DFT results

According to HSE03, a tantalum dopant on a hafnium site (TaHf) in Hf2Ge (I4/mcm) (sublattice concentration 1/16) has an electronic DOS in a window of about ±0.4 eV centered on the Fermi energy of 0.318 states/eV per atom.
According to DFT-PBEsol, a neutral Se vacancy (4-fold site) in Mn4CrSe8 (R-3m) (26-atom cell) has an electronic DOS in a window of about ±0.4 eV centered on the Fermi energy of 0.624 states/eV per atom, an electron spin polarization in an energy window around EF of -21.54 %, a total magnetization of the cell of 33.45 μ_B and a highest spin magnetic moment among all atomic sites of 3.846 μ_B.
According to r2SCAN+rVV10, Cl substituting for S in WC-type HfS (P-6m2) (1 in 18) has an electronic DOS in a window of about ±0.4 eV centered on the Fermi energy of 0.238 states/eV per atom.
According to SOGGA11, a neutral missing platinum atom (VPt) in Al2Cu2PtIrTi2 (P-4m2) (32-site supercell) has an electronic DOS in a window of about ±0.4 eV centered on the Fermi energy of 0.596 states/eV per atom.
At the PBEsol+SOC level, an aluminum dopant on an iron site (AlFe) (site 6 of 6) in CoFe11 (P-6m2) (9.09% Al-doped) shows an electronic DOS in a window of about ±0.4 eV centered on the Fermi energy of 1.322 states/eV per atom, a total magnetization of the cell of 26.52 μ_B, a highest spin magnetic moment among all atomic sites of 2.605 μ_B and a maximum absolute local orbital moment of 0.093 μ_B.
According to DFT-PBEsol, a neutral native silver interstitial (Ag_i) in Zn5Ag7Sr (C2) (26-site supercell) has an electronic DOS in a window of about ±0.4 eV centered on the Fermi energy of 0.316 states/eV per atom.
At the r2SCAN+rVV10 level, an aluminum dopant on a platinum site (AlPt) (site 3 of 3) in AuPt5 (P4/mmm) (sublattice concentration 1/20) shows an electronic DOS in a window of about ±0.4 eV centered on the Fermi energy of 1.083 states/eV per atom.
At the vdW-DF-C09 level, a sheet of TaMo3S4Se4 shows an electronic DOS in a window of about ±0.4 eV centered on the Fermi energy of 0.332 states/eV per atom.
According to DFT-r2SCAN, Ni5Pt2Fe2Mn (C2/m) has an electronic DOS in a window of about ±0.4 eV centered on the Fermi energy of 0.558 states/eV per atom, an electron spin polarization in an energy window around EF of -47.14 % and a highest spin magnetic moment among all atomic sites of 3.717 μ_B.
According to HSE03, Ga4Zn3PdBa2 (P-4m2) has an electronic DOS in a window of about ±0.4 eV centered on the Fermi energy of 0.421 states/eV per atom.
According to DFT-HSE06, Al8Fe4La (I4/mmm) has an electronic DOS in a window of about ±0.4 eV centered on the Fermi energy of 0.305 states/eV per atom, an electron spin polarization in an energy window around EF of -25.74 % and a highest spin magnetic moment among all atomic sites of 2.766 μ_B.
At the BEEF-vdW level, Cd substituting for Al in Ni7Al (Fm-3m) (1 in 4) shows an electronic DOS in a window of about ±0.4 eV centered on the Fermi energy of 1.299 states/eV per atom, an electron spin polarization in an energy window around EF of -47.77 %, a total magnetization of the cell of 11.69 μ_B and a highest spin magnetic moment among all atomic sites of 0.519 μ_B.